First-principles data

Calculations on a Si vacancy near the interface of SiO2 on Si(111) (1.5 Å into the Si from interface 2, at a site bonded to 4 Si, Fermi level at the VBM of Si, against Si) with DFT (r2SCAN) (remark: one site in one model; includes a wider rearrangement of the stack; the carrier is trapped on other atoms nearby; not checked against measurements) yield a formation energy for a defect charge of -1 of 4.06 eV.
Calculations on the surface reaction cyclo[C(CH2CH3)CH(O)CHCHCH](ads) → cyclo[C(CHCH3)CH(O)CHCHCH](ads) + H(ads) on Rh(100) with optB88-vdW//rev-vdW-DF2 (remark: not checked against measurements) yield a Δ_rE for separately adsorbed species of -0.08 eV.
Calculations on the lutetium-copper pair (Lu_Hf–Cu_i) in monoclinic HfO2 (charge +1, spin 1/2, about C1 symmetry, nucleus: Lu with 7 O at 2.14 to 2.32 Å, part of the defect, 2.99 Å from the atom with the most spin) with PBEsol on HSE06 geometries yield an integrated spin magnetization in the atom's Voronoi volume of -0.001 electrons.
Calculations on an O atom (bonded to 2 In and 2 Zn; 2.63 Å from the defect) at an O vacancy (charge +2; the missing O was bonded to 1 In and 3 Zn; nearest metals Zn at 2.4 Å, In at 2.4 Å, Zn at 2.5 Å, Zn at 2.7 Å and Zn at 2.9 Å) in amorphous In-Zn-O with In:Zn = 1:3 with DFT (r2SCAN) (remark: not checked against measurements; a learned potential made the glass; without the cell's charged background, about 0.2 eV higher per unit of positive charge; with the core hole its sign may differ) yield an O 1s binding energy shift without final-state effects, relative to the O average in the defect-free film of 0.40 eV and an initial-state O 1s core-level shift (CLS) from the same atom's binding energy in the pristine structure of 0.56 eV.
With PBEsol on r2SCAN geometries, we obtain for Nb on Si's site in WSi2 (space group I4/mmm) (remark: not checked against measurements; may not be converged with the cell's size) a dissolution energy of Nb with elemental bulk Nb and Si as reference states of 2.93 eV.
With TASK on r2SCAN geometries, we obtain for Si3Ge in the P-4m2 structure with 1.56% substitution of Ge by N (1.9×10²⁰ cm⁻³) (ordered alloy host, neutral periodic dopants, undoped r2SCAN lattice kept, Wyckoff site symmetry m, no SOC) (remark: not checked against measurements; another form is close in energy, and other methods may prefer it) an energy of the lowest majority-spin VBM-derived level relative to the undoped VBM of -0.028 eV, a spectral weight (SW) of the lowest-energy majority-spin level arising from VBM splitting of 58 %, an energy shift on doping of the second-lowest component of the split valence band maximum in the majority-spin channel of 0.039 eV and a 2nd-lowest E_v sublevel spectral weight (majority spin) of 36 %.
With harmonic transition-state theory on optB88-vdW//rev-vdW-DF2, we obtain for the reaction dmbd* → CH3C(CH)C(CH2)CH3* + H* on Al/Ru-terminated RuAl(110) (dmbd: 2,3-dimethylbutadiene) (remark: the same calculation in rev-vdW-DF2 missed its lab check on barriers) a log10 of the forward rate coefficient in s⁻¹ at 200 °C of 8.3, a log10 of the forward rate coefficient in s⁻¹ at 300 °C of 9.1, a log10 of the forward rate coefficient in s⁻¹ at 400 °C of 9.7, a log10 k_b (s⁻¹ per site, unit coverages) at 300 °C of 8.4 and a log₁₀ of the surface reaction probability per collision from the gas phase at 300 °C of 0.0.
With PBE0-D3(BJ)/SMD//B3LYP-D4, we obtain for Si-O acid hydrolysis of Si(OH)3-OH by H3O⁺(aq) (2 added explicit waters, c(etchant) = 1 mol/L, along the associative path) (remark: this method missed its lab check; probably too high, as the hydronium must stay beside the bond) a Gibbs free energy barrier at 25 °C (largest rise from the reactants or any preceding minimum) of 57.8 kJ mol⁻¹ and a log10 of the pseudo-first-order Eyring rate constant per bond in s⁻¹ at 25 °C and 1 mol/L etchant of 2.7.
Calculations on a Ga atom (bonded to 4 O; 1.93 Å from the defect) at an O vacancy (charge +2; the missing O was bonded to 1 In, 2 Ga and 1 Zn; nearest metals Ga at 1.9 Å, Zn at 2.2 Å, In at 2.3 Å, Ga at 2.4 Å and Ga at 3.5 Å) in amorphous phase of In-Ga-Zn-O with 1:4:1 cation stoichiometry with LAK on r2SCAN geometries (remark: such values missed their lab check; a learned potential made the glass; includes a lasting rearrangement of the glass) yield a quadrupole interaction constant C_Q of the ⁷¹Ga nucleus of -16.4 MHz.
Calculations on a PKA on the O sublattice of SiO2 (alpha-quartz phase, 2 bonds to silicon, simulation cell of 180 atoms at 0 K, initial velocity roughly 3° from straight at a bond partner, 3° from head-on to a bonded neighbour and 71° from c, Si atom 1.6 Å forward along the launch line and 0.1 Å off it, one run with recoil energy 51.4 eV) with r2SCAN molecular dynamics (remark: the pseudopotentials are a few % off in the closest collision) yield an E_kin of the PKA at 27.94 fs of 3.84 eV, an E_kin of the PKA at 41.18 fs of 1.49 eV, an E_kin of the PKA at 63.21 fs of 0.84 eV, an E_kin of the PKA at 93.91 fs of 0.09 eV, an E_kin of the PKA at 141.69 fs of 0.17 eV and an E_kin of the PKA at 209.75 fs of 0.05 eV.
Calculations on an isolated slab with 6 metal-atom layers built from bulk ferroelectric Pca21 HfO2 in the (100) orientation (P ∥ c, bare 1×2 surface cell (51 Å²), 1 Zr_Hf in the middle of the film) with r2SCAN+rVV10 (remark: not checked against measurements) yield a mean effective coordination number (ECoN) of Zr of 6.5, a ⟨d_bond⟩ of Zr of 2.133 Å, an average Bader charge of Zr of 2.68 e and an average bond vector change in regions remote from the dopants of 0.01 Å.
Calculations on an antimony-vacancy complex (SbGe–VGe) in diamond-cubic Ge (space group Fd-3m) (at the measured lattice, charge -1, spin 1, about C3v symmetry, nucleus: Ge with 4 Ge at 2.45 to 2.50 Å, 2.5 Å from the atom with the most spin, mean of 6 alike) with hybrid DFT (HSE06) (remark: the ground state is unsure; probably depends on the cell's size; the isotropic part lacks core polarization) yield an a_iso(⁷³Ge) of -6.37 MHz and a ⁷³Ge dipolar hyperfine constant T (A∥ = a_iso + 2T) of -1.51 MHz.
Calculations on a Ga atom (with a share of the trapped electrons; neighbours O at 1.86, 1.94 and 2.00 Å; nearest metal Zn at 2.47 Å; 1.85 Å from the defect) at an O vacancy (charge 0; the missing O was bonded to 2 Ga and 1 Zn; nearest metals Zn at 1.5 Å, Ga at 1.8 Å, Ga at 2.1 Å, Zn at 3.1 Å and Zn at 3.3 Å) in amorphous In-Ga-Zn oxide (In:Ga:Zn = 1:1:2) with HSE06 ΔSCF on r2SCAN geometries (remark: not checked against measurements; a learned potential made the glass; includes a lasting rearrangement of the glass) yield a ΔBE(Ga 2p) relative to the Ga mean in the defect-free film of -0.57 eV.
Calculations on a substrate-free film of 6 cation layers cut parallel to (0001) from a wurtzite-type GaN crystal (P63mc) (2×2 supercell, 1 N³⁻ per 35 Å² cell moved from the −P face to the +P face) with r2SCAN+rVV10 (remark: not checked against measurements) yield an interplanar spacing of cation planes 1 and 2, indexed from the surface the polarization points toward of 2.609 Å, an interplanar spacing of cation planes 2 and 3, indexed from the surface the polarization points toward of 2.595 Å, an interplanar spacing of cation planes 3 and 4, indexed from the surface the polarization points toward of 2.591 Å, an interplanar spacing of cation planes 4 and 5, indexed from the surface the polarization points toward of 2.592 Å and an interplanar spacing of cation planes 5 and 6, indexed from the surface the polarization points toward of 2.590 Å.
With RPBE at r2SCAN's lattice, we obtain for the aluminum-hydrogen pair (Al_Si–H_i) in zinc blende SiC (3C polytype, charge 0, Cs symmetry, local vibrational mode: the 2nd highest of 3, a bend or wag of H across its bond to C) a harmonic wavenumber of 1449 cm^-1.
With LAK on r2SCAN geometries, we obtain for an H atom (neighbours Zn at 1.64 Å (which has 3 O), Ga at 1.77 Å (4 O); nearest O at 2.46 and 2.48 Å) at interstitial H (charge -1; as H on metal; nearest metals Zn at 1.6 Å, Ga at 1.8 Å, Zn at 2.4 Å, Ga at 3.0 Å and Zn at 3.1 Å) in amorphous Ga-Zn oxide (Ga:Zn = 1:1) (remark: such values missed their lab check, which had only other elements; a learned potential made the glass; usually not the lowest form at this charge) a nuclear quadrupole coupling constant C_Q of ²H of 0.056 MHz and an asymmetry parameter of the nuclear quadrupole interaction of 0.53.
With rev-vdW-DF2//r2SCAN+rVV10, we obtain for MeOH adsorbed on fluorinated anatase TiO2(001), with 4.7 terminal F per nm² (intact molecule, surface coverage 0.78 nm^-2) (remark: not checked against measurements; the real surface's reconstruction is left out) an adsorption energy, defined as E(adsorbate/surface) − E(surface) − E(free adsorbate) of -1.07 eV.
Calculations on (V_N + S) near the interface of polar-oriented GaN with overlying Si3N4 (distance from interface 1 1.4 Å, within GaN, (0001) Ga-face in contact with Si3N4) with TASK (remark: one site in one model; shallow levels aren't counted) yield a thermodynamically stable charge state for all Fermi levels in the GaN gap of 1 e.
With PBEsol ΔSCF on r2SCAN+rVV10 geometries, we obtain for a Cl atom (in Cl3Zr; bonded to Zr; one of 2 alike) of reacted ZrCl4 (split into Cl3Zr (on Al and O) and Cl (on Al)) on pristine surface of amorphous Al2O3 (areal coverage of 0.90 per square nanometer) (remark: its lab check passed, but had no case like this; one small patch, and a learned potential made the glass; other products may be lower) a Cl 2p3/2 binding energy (referenced to the vacuum level of the adsorbate-free surface, calibrated to one measured line) of 204.91 eV.
Calculations on a free-standing (-111) film of 6 cation layers cut from monoclinic (P21/c) Hf0.5Zr0.5O2 (Hf and Zr in alternate planes, bare, doped with 1 Ta for Hf and 1 N for O per 44 Å² cell, dopants in the second cation layer) with PBEsol on r2SCAN+rVV10 geometries (remark: not checked against measurements) yield an E_sol (monoclinic TaON consumed, monoclinic HfO2 released) of 0.300 eV per Ta and a change in the vacuum level difference across the slab relative to the undoped slab (surface closer to the dopants minus surface farther away) of 0.09 eV.
With hybrid DFT (HSE06), we obtain for Zr on Al's site next to interstitial N in wurtzite AlN (space group P63mc) (charge -1, spin 1/2, about C1 symmetry, nucleus: Al with 4 N at 1.78 to 1.92 Å, 1.78 Å from the atom with the most spin) (remark: this charge is never the stable one; the isotropic part lacks core polarization) an isotropic ²⁷Al HFCC of -11.1 MHz and a ²⁷Al dipolar hyperfine coupling b (A_∥ = a_iso + 2b) of 1.20 MHz.
With ωB97M-V/SMD//B3LYP-D4, we obtain for HF2⁻-mediated Sc–O bond cleavage in the Sc(OH)2(H2O)-OSi(OH)3 cluster model of scandium silicate in aqueous solution (3 extra explicit H2O, [etchant] = 1 M, incoming ligand coordinates to the metal first) (remark: this method missed its lab check; includes the metal's uptake of water; the metal may hold too few waters; forms with a further bridge, which can be much lower, were left out) a ΔE_el(separated reactants → reactant complex) of -157.4 kJ mol⁻¹, an electronic energy of the Sc–F bond-forming first transition state with respect to the separated reactants of -150.4 kJ mol⁻¹, an electronic energy ΔE of intermediate 1 (bond unbroken, new ligand other than H₂O on the metal centre) with respect to the free reactants of -188.1 kJ mol⁻¹, a TS2 electronic energy referenced to the free reactants (Sc-F bond-forming step) of -149.4 kJ mol⁻¹, a ΔE_el of INT2 vs. separated reactants (scissile bond intact, new non-aqua ligand on the metal) of -208.5 kJ mol⁻¹ and an E(TS3) − E(separated reactants) for the step with 2 H transfers of -161.0 kJ mol⁻¹.
With hybrid DFT (HSE06), we obtain for missing O atom with Cl added, near the boundary of amorphous La2O3 on amorphous SiO2 (1.8 Å into the a-La2O3 from interface 1) (remark: one site in one model; the defect moves or rebonds away from this site; a lower structure may be missing; includes a wider rearrangement of the stack; not checked against measurements) a reaction energy for defect passivation using Cl2 molecules as source or sink of atoms, Fermi level at the middle of the amorphous La2O3 band gap (exothermic negative) of -2.07 eV and a DFT reaction energy of HCl passivation with 1/2 H2 by-product, E_F at mid-gap in amorphous La2O3 (negative values exothermic) of -1.09 eV.
With G0W0@ωB97X-D3(BJ)//ωB97X-D3(BJ), we obtain for gaseous BCl(OH2) (name: aquachloroboron) an electron binding energy of occupied level 1, numbered downward from the highest with degenerate levels taken together of 10.6 eV, an electron binding energy of occupied level 2, numbered downward from the highest with degenerate levels taken together of 11.7 eV, an electron binding energy of occupied level 3, numbered downward from the highest with degenerate levels taken together of 13.9 eV, an electron binding energy of occupied level 4, numbered downward from the highest with degenerate levels taken together of 14.4 eV, an electron binding energy of occupied level 5, numbered downward from the highest with degenerate levels taken together of 17.9 eV and an electron binding energy of occupied level 6, numbered downward from the highest with degenerate levels taken together of 17.9 eV.